Computed values

ωB97X-D3(BJ) predicts that gaseous SiPh(OMe)2⁺ (singlet, cation of: dimethoxo(phenyl)silicon) has a zero-point energy correction of 4.880 eV.

CCSD(T)//ωB97X-D3(BJ) gives the vapor-phase elimination of atomic Cl from MoF2Cl3 to give MoF2Cl2 (remark: not checked against measurements; some of this molecule's thresholds have a large triples correction) a bond dissociation energy D_0 of 2.28 eV.

PBE0-D3(BJ)//ωB97X-D3(BJ) gives the gas-phase ion-pair dissociation e⁻ + IrO2Cl2 → IrO2Cl⁺ + Cl⁻ + e⁻ (remark: not checked against measurements) a minimum energy thermochemically required for the reaction at 0 K of 8.32 eV.

r²SCAN+rVV10 gives pyridine adsorbed on bare monoclinic HfO2(001) (intact molecule, surface coverage 0.95 nm^-2) (remark: the surface is metastable, as it has a lower form; a bond of the surface opens) a closest bonding distance of adsorbate N to surface Hf of 2.28 Å and a maximum change in C–N bond length upon adsorption of 0.012 Å.

ωB97M-V/SMD//B3LYP-D4 gives the aqueous oxidation of the Si-H bond of Si(BH3⁻)(SiH3)(OH)-H (a cluster model of silicon with boron) by peracetic acid (3 additional explicit water molecules, 1 M etchant, single-step oxidation) (remark: this method missed its lab check; the change with temperature is unreliable; B3LYP-D4 and ωB97M-V disagree, so the saddle may be misplaced) an activation free energy at 80 °C (largest rise from the reactants or any earlier minimum) of 114.5 kJ mol⁻¹ and a lg(k/s⁻¹) per bond from Eyring theory at 80 °C and c(etchant) = 1 mol/L of -4.1.

r²SCAN predicts that polar orthorhombic (Pca21) Hf0.5Zr0.5O2 with Al on 6.25% of the cation sites and compensating vacancies on 1.56% of the O sites ((111) film at +1% biaxial strain, one quasi-random Hf15Zr15Al2O63 cell, single domain, axis 1 the long one and 3 along the polarization as counted from fluorite) (remark: not checked against measurements) has a 33 component of the piezoelectric stress tensor e of -1.25 C/m², a 31 component of the piezoelectric stress tensor e of -2.51 C/m², a 32 component of the piezoelectric stress tensor e of -1.82 C/m², a 15 component of the piezoelectric stress tensor e of -0.47 C/m² and a 24 component of the piezoelectric stress tensor e of 0.91 C/m².

r²SCAN predicts that wurtzite ZnO with Ca on 8.33% of the cation sites (stress-free, one quasi-random Zn44Ca4O48 cell) (remark: not checked against measurements) has a squared thickness-mode coupling factor k_t² of 11.4 %.

HSE gives W in an interstitial position (W_i) in diamond cubic Si (charge +1, spin 1/2, about C3v symmetry, nucleus: Si with 4 Si at 2.34 to 2.38 Å and 1 W at 2.50 Å, 2.5 Å from the atom with the most spin) (remark: sensitive to the k-mesh; rough, as it's sensitive to the k-mesh; the isotropic part lacks core polarization) an isotropic ²⁹Si hyperfine parameter A_iso of 46.5 MHz and an anisotropic ²⁹Si hyperfine constant b (A∥ = a + 2b) of -0.86 MHz.

r²SCAN + Landauer transport predicts that the C11b WSi2(110) / 7.1 N atoms per nm² / C11b WSi2(110) junction (listed from the bottom up, close-packed rows parallel) (remark: this method missed its lab check on sharp joins of pure metals; an idealized interface; sensitive to the cell, as the crystal has few channels; a lower structure may exist) has a resistance–area product (RA) of 13.0 fΩ m², a mean electron reflection probability of 63.1 % and a Landauer conductance per unit area of 0.04863 ×10¹⁵ S/m².

HSE06-D3(BJ) on r²SCAN+rVV10 geometries predicts that one Ar atom on free-standing pristine hexagonal bilayer SiO2 (at the transition state for passing through) has a calculated zone-center energy gap in a periodic sheet of 84 atoms of 7.39 eV.

LDA on r²SCAN+rVV10 geometries gives the 180° domain wall on (100) in polar orthorhombic (Pca21) ZrO2 (with the tetragonal pattern kept and the polar layers in register) (remark: not checked against measurements) a domain-wall energy of 209.8 mJ/m² and a coherent domain-wall motion barrier per step, with O kept in its cation tetrahedron of 70.7 mJ/m².

rev-vdW-DF2 gives HCOO adsorbed on Mo(321) (cell cross-section 1.11 nm^2) (remark: at best metastable in rev-vdW-DF2; a forced packing, past saturation) a work function at a coverage of 13.5 per nm² of 5.91 eV and a Δq_Bader per adsorbate (mean, negative for electron gain) at 13.5 nm⁻² of -0.79 e.

scalar-relativistic LDA gives a free pair of neutral selenium and bromine atoms (lowest-energy state found, with respect to the isolated atoms) (remark: not checked against measurements) an interatomic potential at 0.7 Å of 592.2 eV, an interatomic potential at 0.8 Å of 349.1 eV, an interatomic potential at 0.9 Å of 217.8 eV, an interatomic potential at 1 Å of 140.9 eV, an interatomic potential at 1.1 Å of 92.14 eV and an interatomic potential at 1.2 Å of 59.82 eV.

ωB97X-D3(BJ) predicts that gaseous ZnEt(tBu)⁻ (doublet, anion of: (tert-butyl)(ethyl)zinc) (remark: the ion is at best metastable) has a center-to-ligand d_min(Zn–C) of 2.035 Å, a longest Zn–C distance from the central atom to a ligand of 2.060 Å and a θ(C–Zn–C) of 126 degrees.

HSE06 on r²SCAN geometries predicts that an O atom (bonded to 1 In and 3 Zn at 1.91 to 2.15 Å) in amorphous ternary oxide containing indium and zinc in a mole ratio of 1 to 3 (quenched sample no. 1, free of defects) (remark: such values missed their lab check; a learned potential made the glass) has a C_Q(¹⁷O) of 2.85 MHz.

GGA-PBEsol predicts that wurtzite Zn0.67Mg0.33O doped with Na on 4.17% of cation sites and charge-compensated by vacancies on 2.08% of the O sites (0 GPa, one Zn30Mg16Na2O47 quasirandom supercell, spatially uniform +P to −P switching through P6_3/mmc) (remark: not checked against measurements) has a switching barrier Eb of 48.2 meV per formula unit, an energy of the switched state referenced to the as-built state, dopants staying on the same sites of 4.8 meV per formula unit and a switched charge density along c divided by two (Ps) of 77.4 μC/cm2.